Computed values

## Zn2PtO4 (space group P2/c), (10-1) surface
r2SCAN results
remark: may be polar
surface energy: 1.46 J/m²

## (331)-oriented NbCoSn half-Heusler surface, NM calculation
r2SCAN results
remark: may be polar
surface energy: 2.37 J/m²